compound; system; functional; remark; result
bilayer of α-In2Se3-type Al2Te3 (fourfold side down) on α-In2Se3-type Al2Te3 (fourfold side up) in AcBbA CbBaC stacking; stacking listed bottom to top, anions in uppercase; rev-vdW-DF2 with spin-orbit coupling; not checked against measurements; "VBM at Γ relative to the vacuum level above -5.639 eV; fraction of the VBM state localized on layer 1 from the bottom 50 %; fraction of the VBM state localized on layer 2 from the bottom 50 %; CBM energy vs. the upper vacuum level (at 0.96 of Γ→M) -4.926 eV; CBM weight on layer 1 from the bottom 50 %; CBM weight on layer 2 from the bottom 50 %"
reaction Ru(EtCp)(dmpd)* + O* → Ru(CH3C(CH2)CHC(CH2)CH2)(EtCp)* + OH* on Ru(10-15) precovered with 5.9 O per nm²; 1.69 nm² cell, dmpd: 2,4-dimethylpentadienyl; r²SCAN+rVV10//rev-vdW-DF2; "the same calculation in rev-vdW-DF2 missed its lab check on clean surfaces' barriers; the barrier may be far too high, as the path may not begin at the reactant's lowest pose; the layer rearranges into a higher form than its reference, and a lower one may exist; the search may have missed a lower arrangement of the layer; the clean surface's cell may differ in width"; TS energy shift, covered minus clean surface, gas-referenced 2.59 eV